Computed values

With rev-vdW-DF2, we obtain for CHCCHCC on Al/Co-terminated CoAl(110) a shortest bond from adsorbate C to surface Co of 1.84 Å, a shortest bond from adsorbate C to surface Al of 2.13 Å, a longest C-C bond length within the adsorbate of 1.44 Å and a C-H bond length within the adsorbate of 1.10 Å.
Calculations on CH3 adsorbed on Al/Sc-terminated Al3Sc(111) precovered with 13.8 Al per nm² (1.16 nm² cell) with RPBE//rev-vdW-DF2 (remark: the same calculation in rev-vdW-DF2 missed its lab check on clean surfaces) yield an adsorption energy (negative if bound) of -1.61 eV and a change in adsorption energy from the clean surface (positive if weaker) of 0.04 eV.
Calculations on a boron-on-magnesium substitution paired with an oxygen monovacancy in B1 magnesium monoxide (charge +3, Cs symmetry, local vibrational mode: the highest of 4, mainly a stretch of O-B) with r2SCAN yield a share of the mode's kinetic energy (on the defect's B) of 0.74, a share of the mode's kinetic energy (on an O 1.40 Å from the defect's B) of 0.15, a share of the mode's kinetic energy (on an O 1.41 Å from the defect's B, the higher in share of 2 such) of 0.04, a share of the mode's kinetic energy (on an O 1.41 Å from the defect's B, the lower in share of 2 such) of 0.04 and an angle of the motion from a ⟨111⟩ direction (for the defect's B) of 24 degrees.
With r2SCAN, we obtain for an O atom (bonded to 1 In, 1 Ga and 1 Zn; 3.99 Å from the defect) at an O vacancy holding two H (charge 0; as two H on metals; the missing O was bonded to 1 In and 2 Zn; nearest metals Zn at 2.2 Å, In at 2.2 Å, Zn at 2.4 Å, In at 2.9 Å and Zn at 3.2 Å) in amorphous In-Ga-Zn oxide (In:Ga:Zn = 2:1:3) (remark: such values missed their lab check; a learned potential made the glass) a quadrupole coupling C_Q of ¹⁷O of -2.51 MHz and a field-gradient asymmetry η of 0.63.
Calculations on the reaction CF3COOH → O2CCF3* + H* (opening one of the surface's Si-O bonds) on amorphous SiO2 surface bearing 4.1 OH groups per nm² (surface cell area 1.45 nm², p = 10 Pa) with transition-state theory on r2SCAN+rVV10 (remark: this method missed its lab check on sticking probabilities; a lower path may exist; one patch of a glass that a learned potential made; the slab has a lower form; with estimated vibrations) yield a log10 of the prefactor of the reaction from the adsorbed state in s⁻¹ (250 °C) of 11.6 and a log10 of the rate constant of the reaction from the adsorbed state in s⁻¹ (250 °C) of -2.1.
Calculations on the gas-phase dissociation MeCHO → HCO + CH3 (parent molecule: acetaldehyde) with CCSD(T)//ωB97X-D3(BJ) (remark: not checked against measurements) yield a bond dissociation energy at 0 K of 3.55 eV.
Calculations on an In atom (neighbours O at 2.04, 2.09, 2.14, 2.22 and 2.27 Å; nearest metal Ga at 2.99 Å; 2.83 Å from the defect) at interstitial H (charge +1; as a hydroxyl; nearest metals In at 2.5 Å, In at 2.6 Å, Zn at 2.7 Å, In at 2.8 Å and Zn at 2.8 Å) in amorphous In-Ga-Zn oxide (In:Ga:Zn = 1:1:2) with r2SCAN (remark: not checked against measurements; a learned potential made the glass; without the cell's charged background, about 0.2 eV higher per unit of positive charge; with the core hole its sign may differ) yield an initial-state In 1s binding-energy shift (relative to its element's mean in the defect-free film) of 0.19 eV and an initial-state In 1s binding-energy shift (relative to the same atom without the defect) of 0.32 eV.
With B3LYP-D4/C-PCM with no outer waters, we obtain for [Mo(NH2OH)(H2O)5]³⁺ in aqueous solution (octahedral, quartet, ligand bound by 1 O on N, protonated at amine N; ligand, in any protonation state: hydroxylamine) a highest harmonic wavenumber of 3793 cm-1.
With CCSD(T)//ωB97X-D3(BJ), we obtain for the gas-phase ion-pair formation e⁻ + GaMe2I → GaMeI⁺ + CH3⁻ + e⁻ (remark: not checked against measurements) a thermochemical threshold energy at 0 K of 9.80 eV.
With ωB97X-D3(BJ), we obtain for gaseous HfHF2 (name: difluorohydridohafnium) a harmonic wavenumber (mode 1 of 6 in ascending order) of 27 cm-1, a harmonic wavenumber (mode 2 of 6 in ascending order) of 143 cm-1, a harmonic wavenumber (mode 3 of 6 in ascending order) of 501 cm-1, a harmonic wavenumber (mode 4 of 6 in ascending order) of 644 cm-1, a harmonic wavenumber (mode 5 of 6 in ascending order) of 661 cm-1 and a harmonic wavenumber (mode 6 of 6 in ascending order) of 1655 cm-1.
Calculations on the reaction Si-N + HF → Si-F + H-N of one molecule with one Si-N bond in amorphous Si40O40N18C10H14 cell representing SiOCN with 11 at.% H (at one 1.75 Å bond picked for a low product, with the attacked Si bonded to 2 O and 2 N, and the leaving N to 3 Si at angles of 125° and 126° to the bond, in the product) with r2SCAN+rVV10 (remark: the glass is a bond-switching model) yield a Bader charge of the attacked Si of 3.23 e, a Bader charge of the leaving N of -2.00 e, a Bader charge of the molecule's F of -0.84 e and a Bader charge of the transferred H of 0.47 e.
Calculations on the reaction Ru(EtCp)2(g) + 28 N2O(g) → Ru(s) + 14 CO2(g) + 9 H2(g) + 28 N2(g) with ωB97M(2) with measured sublimation enthalpies (remark: the same calculation in ωB97M-V missed its lab check) yield a reaction enthalpy at 298 K of -81.47 eV.
Calculations on a tellurium-on-oxygen substitution in beta-gallium sesquioxide (#12) (O site with 3 Ga ligands, mean bond length 1.91 Å, net spin moment 0 μB when the charge is +6 and 1 μB when it is +5, metastable geometry at charge +6) with HSE06 (remark: it has rearranged away from the named sites; the same atoms are lower as another defect; one charge is never the lowest (negative U); an unsure charge correction; such energies were too low in their lab check) yield a vertical emission energy if radiative (electron capture at charge +6) of 1.07 eV.
With DD-r2SCAN, we obtain for a selenium-on-nitrogen substitution in beta-trisilicon tetranitride (#176) (N site with 3 Si ligands, mean bond length 1.73 Å, net spin moment 1 μB when the charge is +2 and 0 μB when it is +1, metastable geometry at charge +1) (remark: such values missed their lab check) an emission width at 0 K (electron capture at charge +2) of 0.63 eV.
Calculations on the gas-phase reaction RhF6 → RhF4 + F2 with ωB97M-V//PBE0-D3(BJ) (remark: not checked against measurements) yield a reaction enthalpy at 298 K of 147.5 kJ/mol.
With PBEsol + defect scattering theory, we obtain for a silicon monovacancy in tetragonal ditantalum silicide (#140) (remark: not checked against measurements; spin-orbit coupling would change it) a residual resistivity in the dilute limit (averaged over directions) of 28.8 μΩ cm per at.%.
With r2SCAN + T-matrix and Boltzmann transport, we obtain for Si on B's site in BN (F-43m) (charge +1, no free-carrier scattering, 1e20 defects/cm³) (remark: this method missed its lab check on dopants that give free carriers) a mean phonon-defect scattering rate from the mass change alone (3 THz) of 0.045 ns⁻¹, a mean phonon-defect scattering rate from the mass change alone (4 THz) of 0.15 ns⁻¹, a mean phonon-defect scattering rate from the mass change alone (6 THz) of 0.99 ns⁻¹, a mean phonon-defect scattering rate from the mass change alone (8 THz) of 4.5 ns⁻¹, a mean phonon-defect scattering rate from the mass change alone (12 THz) of 71 ns⁻¹ and a mean phonon-defect scattering rate from the mass change alone (16 THz) of 82 ns⁻¹.
Calculations on La on Zr's site in HfZrO4 (Pc) (polar orthorhombic phase, Hf and Zr in alternate (001) planes, charge 0, spin 1/2, about C1 symmetry, nucleus: La with 8 O at 2.30 to 2.94 Å, part of the defect, 2.32 Å from the atom with the most spin) with r2SCAN on HSE06 geometries (remark: a lower, rearranged state exists) yield a net spin on the atom (in its Voronoi cell) of 0.033 electrons.
With r2SCAN, we obtain for decohesion at a (111) layer of interstitial oxygen atoms in cubic aluminium (#225) (3.63 O atoms/nm² (1 per 4 primitive surface cells), charge-neutral supercell, cleaved between atomic layers 2.30 Å apart) a traction (at a rigid opening of 0.25 Å) of 9.71 GPa, a traction (at a rigid opening of 0.36 Å) of 10.3 GPa, a traction (at a rigid opening of 0.45 Å) of 10.1 GPa, a traction (at a rigid opening of 0.65 Å) of 8.44 GPa, a traction (at a rigid opening of 0.9 Å) of 6.44 GPa and a traction (at a rigid opening of 1.4 Å) of 3.84 GPa.
Calculations on the etch step (*Ge)(*GeH)(*Si)SiF + HF(g) + H2O(g) → (*GeH)(*Si)SiF2 + *GeH + H2O(g) (HF breaking the Si-Ge back bond, with H2O as the proton's relay) on Si0.5Ge0.5(100)-2×1 with one H saturating the dangling bond of each dimer atom (Si site, nearest neighbors before the step: F 1.61 Å, Si 2.36 Å, Ge 2.39 Å, Ge 2.46 Å, bond broken: 2.39 Å, cell area: 1.22 nm²) with r2SCAN+rVV10 (remark: one random arrangement of the alloy; the saddle covers only a later part of the step) yield a Si-F distance at the transition state (a bond that the reaction forms) of 1.65 Å, a O-H distance at the transition state (a bond that the reaction forms) of 0.98 Å, a Ge-H distance at the transition state (a bond that the reaction forms) of 1.91 Å, a F-H distance at the transition state (a bond that the reaction breaks) of 1.69 Å, a O-H distance at the transition state (a bond that the reaction breaks) of 1.15 Å and a Si-Ge distance at the transition state (a bond that the reaction breaks) of 3.18 Å.
With r2SCAN, we obtain for an O atom (bonded to 1 In, 1 Ga and 2 Zn; 3.00 Å from the defect) at an O vacancy holding one H (charge +1; as H on metal; the missing O was bonded to 1 In, 1 Ga and 1 Zn; nearest metals Ga at 2.0 Å, In at 2.3 Å, Zn at 2.5 Å, Ga at 2.8 Å and Ga at 3.2 Å) in non-crystalline InGaZnO4 (remark: such values missed their lab check; a learned potential made the glass) a quadrupole coupling C_Q of ¹⁷O of -3.05 MHz and a field-gradient asymmetry η of 0.19.
With r2SCAN+rVV10 with PBEsol's Born charges and ε∞, we obtain for Al-substituted rutile TiO2 (8-f.u. supercell, 2 Al_Ti, 1 oxygen vacancy) (T = 0 K, single domain, strain fixed at the zero-stress geometry, most favorable configuration found, SG Cm, ideal rutile cell axes, a ≤ b) (remark: this method missed its lab check; a lower form of the rutile cell exists; undoped rutile TiO2 comes out much too soft) a permittivity between fields of ±1 MV/cm (along c) of 66.1, a polarization induced by 1 MV/cm (along c, in the stiffer sense) of 5.53 μC/cm², an energy density stored at 1 MV/cm (along c, in the stiffer sense) of 2.67 J/cm³, a polarization induced by 1 MV/cm (along c, in the softer sense) of 6.01 μC/cm² and an energy density stored at 1 MV/cm (along c, in the softer sense) of 2.99 J/cm³.
Calculations on the ionizing electron–molecule collision e + Cu(N2) → N2 + Cu⁺ + 2e in the gas phase with ωB97M-V//ωB97X-D3(BJ) (remark: not checked against measurements) yield a thermochemical threshold energy at 0 K of 7.69 eV.
Calculations on interstitial hydrogen close to the interface of SiO2 with the (001) face of silicon (model 3) (depth 8.3 Å in Si (interface 1), bonded to 2 Si in charge state +1 and to 1 Si in charge state -1) with HSE06 (remark: one site in one model; shallow levels aren't counted) yield a stable charge with the Fermi level at the VBM of Si of 1 e and a stable charge with the Fermi level at the CBM of Si of -1 e.